Calculations on rhombohedral CsTlH2 in R-3m with revTPSS yield a calculated band-gap energy of 0.0 eV.
Calculations on tetragonal FePd6In in P4/mmm with GGA-PBE yield a calculated band-gap energy of 0.0 eV.
With HSE06@PBE, we obtain for monoclinic PbGeSi2O8 in C2 a calculated band-gap energy of 3.7 eV.
With DFT-LDA, we obtain for cubic CdSc2O4 in Fd-3m a calculated band-gap energy of 2.7 eV.
Calculations on monoclinic Sn5O6 in P21/c (uniaxial strain ∥ [001]: +2%) with r2SCAN+rVV10 yield a calculated band-gap energy of 1.7 eV.
With GGA-PBEsol, we obtain for orthorhombic Au3Cu3Sn2 in Amm2 (uniaxial strain ∥ [010]: -1.5%) a calculated band-gap energy of 0.0 eV.
Experiment gives Al2O3 (R-3c) a band gap of 8.8 eV (α, 300 K). Calculations on α-aluminum(III) oxide in R-3c with optB88-vdW yield a calculated band-gap energy of 6.1 eV.
With r²SCAN, we obtain for L10 NiFe in P4/mmm (under an applied pressure of 10 GPa) a calculated band-gap energy of 0.0 eV.